First-principles data

[HISS] diamond cubic Si in Fd-3m, C on Si's site next to Te on Si's site, net spin 1 μB at charge +1 and 0 μB at charge 0 (remark: such values missed their lab check): emission width at 0 K (electron capture at charge +1) = 0.18 eV, emission width at 0 K (hole capture at charge 0) = 0.18 eV
[r2SCAN] α-Al2O3 in R-3c, vacancy of O next to a vacancy of O, net spin 0 μB at charge 0 and 1 μB at charge -1 (remark: such values missed their lab check): emission width at 0 K (hole capture at charge -1) = 0.64 eV
[HISS] zincblende SiC, Au replacing Si, net spin 3 μB at charge 0 and 2 μB at charge -1 (remark: the spin is unsure; such values missed their lab check): emission width at 0 K (electron capture at charge 0) = 0.31 eV, emission width at 0 K (hole capture at charge -1) = 0.31 eV
[r2SCAN] baddeleyite-type HfO2, N–N complex (N_O–N_O), on the O site with 3 Hf neighbours at a mean 2.08 Å and the O site with 3 Hf neighbours at a mean 2.08 Å, net spin 1 μB at charge +1 and 0 μB at charge 0 (remark: it has rearranged away from the named sites; one charge is never the lowest (negative U); the host also self-traps holes; such values missed their lab check): emission width at 0 K (hole capture at charge 0) = 0.51 eV